Computed values

Crystal  Space group  System  Functional  Remark  Result
orthorhombic SnGe<sub>2</sub>S<sub>6</sub>  Fdd2  (001) facet  r2SCAN+rVV10  -  surface energy 0.33 J/m^2
monoclinic sodium aluminate  Cm  (130) facet  DFT-r2SCAN  may be polar  surface energy 1.45 J/m^2
hexagonal Cs<sub>2</sub>PtSn<sub>3</sub>  P-62m  -  r2SCAN+rVV10  -  modulus of rigidity 6 GPa; Young's modulus E 16 GPa
monoclinic LiMn<sub>31</sub>Si<sub>8</sub>B<sub>12</sub>  Pm  -  DFT-r2SCAN  -  theoretical energy gap 0.00 eV